Computed values

At the PBEsol level, K2Ba2BiSb in P-4m2 (-2.25% biaxial strain in the (100) plane, other dimensions held) (remark: without LO-TO splitting) shows a highest phonon wavenumber at q = 0 (without LO–TO splitting) of 133 1/cm.
At the r²SCAN level, Rh5Sb3 in Cmmm (remark: without LO-TO splitting) shows a highest phonon wavenumber at q = 0 (without LO–TO splitting) of 246 1/cm.
At the PBEsol level, V3IrRh2 in C2/m, #12 (remark: without LO-TO splitting) shows a highest phonon wavenumber at q = 0 (without LO–TO splitting) of 252 1/cm.
At the PBEsol level, Li2SrGeS4 in I-42m, #121 (remark: without LO-TO splitting) shows a highest phonon wavenumber at q = 0 (without LO–TO splitting) of 390 1/cm.